Simulation summary

* Y2H2SeS3 [Pm], uniaxially strained by +1.5% along [010]: DD-r2SCANH theoretical minimum direct energy gap 4.048 eV
* Hf2GaC [R3m]: PBEsol incompressibility 146 GPa
* TiSi3C4 [R3m]: r²SCAN a-axis lattice constant 3.128 Å, lattice parameter c 31.17 Å, mass density 3.398 g/cm³, average nearest-neighbor distance 1.904 Å
* LuZn [Pm-3m], with the lattice vectors of ScZn: rev-vdW-DF2 elastic constant C44 72.88 GPa, νH 0.309, longitudinal sound velocity vl (polycrystalline) 4.020 km/s, polycrystalline transverse sound velocity 2.112 km/s, ΘD (elastic) 265.9 K
* Ba5AsP7 [Cm]: PBEsol mean atomic volume 29.1 Å^3/atom
* La6Al3Ga2Ge [C2]: HSE06 (remark: doubtful: the cell and its end members may not have kept one structure) E_mix (ref. La2AlGa and La2AlGe, both Amm2) -3.891 meV per atom
* Ca2Pd3Cu [R-3m], with the lattice vectors of Ca2Pd3Ag: HSE06 electronic DOS in a window of about ±0.2 eV centered on the Fermi energy 0.308 states/eV per atom
* Sc2MoZn5 [I4mm]: PBEsol elastic constant C33 140.8 GPa, elastic constant C44 66.00 GPa, νH 0.378